Calculated properties

Compound; Symmetry; System; Theory; Result; measured
AcMgNi4; F-43m, no. 216; -; r²SCAN; "ρ 8.67 g/cm^3; decomposition energy (negative if stable) 71 meV per atom; cohesion energy 4.09 eV/atom; total DOS at the Fermi energy 0.67 per eV per atom"; -
CsTa2WTeSe3S2; Pmm2, no. 25; compare: mixture; BEEF-vdW against the same mixture relaxed again; E(compound) − E(competing-phase mixture) in BEEF-vdW 44 meV per atom; -
BaSr2O3; Immm, no. 71; -; r²SCAN; "ρ 5.38 g/cm^3; decomposition energy (negative if stable) 25 meV per atom; cohesion energy 5.24 eV/atom"; -
AgCr2Se4; R-3m, no. 166; -; HSE06; calculated VBM–CBM gap 0.00 eV; -
karrooite (MgTi2O5); Cmcm, no. 63; -; r²SCANh; "calculated minimum vertical gap between the valence and conduction bands 4.24 eV; ρ 3.69 g/cm^3; decomposition energy (negative if stable) -2 meV per atom"; band gap 3.6 eV (298 K), density 3.66 g/cm³
α-V2O5; Pmmn, no. 59; element: O; r²SCAN+U; E_f(V_O) at the surface 1.89 eV; -
Cs2Rh2PtGe3; Cmcm, no. 63; -; GGA-PBEsol; bulk modulus B 34 GPa; -
Ba4Zn4Ge19; R3c; -; SCAN; enthalpy of formation -0.32 eV/atom; -